According to HSE06+D3(BJ), C12H8Br2AuN4 (space group P-1) (under an applied pressure of 7.5 GPa) has a calculated bandgap energy of 0.00 eV.
According to GW (G0W0@r2SCAN), Ga3Al4P6As (space group R3m) ((0001) biaxial strain, ε∥ = +3.6%, ε⊥ = 0) has a calculated bandgap energy of 2.07 eV.
According to LDA+SOC, Ge4SeTe3 (space group Pmc2_1) has a calculated bandgap energy of 0.33 eV.
According to HSEsol, Y3AlTe6 (space group R-3) (using the Sc3AlTe6 cell parameters) has a calculated bandgap energy of 0.57 eV.
According to HSE06 hybrid DFT, Zr2ZnN (space group Cmcm) has a calculated bandgap energy of 0.00 eV.
At the HSE06 hybrid DFT level, Fr2HfH6 (space group P-3m1) shows a calculated bandgap energy of 3.32 eV.
At the HSE06 hybrid DFT level, In6WO12 (space group R-3) ((11-20) biaxial strain, ε∥ = +1.5%, ε⊥ = 0) shows a calculated bandgap energy of 3.37 eV.
According to DD-r2SCANH, Hf3GeO8 (space group Cmmm) has a calculated bandgap energy of 3.34 eV.
According to HSE06 hybrid DFT, Al2SSe2 (space group Cc) has a calculated bandgap energy of 3.71 eV.
At the SCAN+rVV10 level, TiWAl10 (space group P312) ((0001) plane strained biaxially by +1.5%) shows a calculated bandgap energy of 0.00 eV.
At the PBEsol+SOC level, NiAuCo3In (space group P-6m2) shows a calculated bandgap energy of 0.00 eV.
At the DFT (PBEsol) level, AmOCl (space group P4/nmm) (+2.25% [110] uniaxial strain, lateral dimensions fixed) (remark: doubtful) shows a calculated bandgap energy of 0.00 eV.
According to AM05, Pt8Cu (space group I4/mmm) has a calculated bandgap energy of 0.00 eV.
At the B3LYP level, cubic InN (under an applied pressure of 5 GPa) shows a calculated bandgap energy of 0.94 eV. In experiments on InN (zincblende, F-43m) at ambient pressure, the band gap is 0.61 eV (direct).
At the HSE06 hybrid DFT level, SrPtSb2O6 (space group R3) shows a calculated bandgap energy of 2.52 eV.
According to HSE06 hybrid DFT, FeSi2 (space group Cmce) (-3% biaxial strain in the (010) plane, other dimensions held) has a calculated bandgap energy of 1.78 eV. Experimentally, unstrained FeSi2 (β, Cmce) has a band gap of 0.89 eV (direct, optical absorption).
According to HSE06 hybrid DFT, MgZnHg2Te4 (space group I-42m) has a calculated bandgap energy of 1.14 eV.
According to HISS, Ba2UMnS6 (space group Fm-3m) (uniaxial [110] strain of +1.5%) has a calculated bandgap energy of 1.16 eV.
At the N12-SX level, AlVO4 (space group I4_1/amd) shows a calculated bandgap energy of 4.49 eV.
According to HSE06+D3, CFN (space group Imm2) has a calculated bandgap energy of 7.59 eV.
At the HSE06 hybrid DFT level, V7Ru (space group I4/mmm) (-4.5% [001] uniaxial strain, lateral dimensions fixed) shows a calculated bandgap energy of 0.00 eV.
According to DFT-LDA, ZrTaSnS6 (space group Cm) ((001) plane strained biaxially by +1%) has a calculated bandgap energy of 0.00 eV.
At the PBEsol+DMFT level, Lu2MnIr4As3 (space group P-4m2) (using the La2MnIr4As3 cell parameters) shows a calculated bandgap energy of 0.00 eV.
According to DFT (PBEsol), In3AlNAs3 (space group P3m1) ((0001) plane strained biaxially by +1.2%) has a calculated bandgap energy of 0.00 eV.
At the r2SCAN meta-GGA level, K3Nb2S11 (space group C2/c) shows a calculated bandgap energy of 1.70 eV.
At the r2SCAN meta-GGA level, HfGe2SiO8 (space group Immm) (remark: doubtful) shows a calculated bandgap energy of 3.15 eV.
According to DFT-LDA, La4Zn4Al3In (space group Pm) has a calculated bandgap energy of 0.00 eV.
According to HSE06 hybrid DFT, HgZn2Te3 (space group Imm2) has a calculated bandgap energy of 1.44 eV.
According to HSE06+D3, GeS2 (space group P42/nmc) has a calculated bandgap energy of 2.39 eV. Measurements on GeS2 (amorphous) find an optical gap of 3.07 eV.
At the HSE06 hybrid DFT level, Y4SnPTe2 (space group Cmmm) (P2/m-type order, 62% pairs of dissimilar atoms) shows a calculated bandgap energy of 0.00 eV.
According to r2SCAN meta-GGA, SnGe5Se12 (space group C2) (uniaxial [100] strain of +2%) has a calculated bandgap energy of 1.85 eV.
According to HSE06 hybrid DFT, Ca4GeTe2S3 (space group C2) (-1.6% uniaxial strain along [100]) has a calculated bandgap energy of 2.49 eV.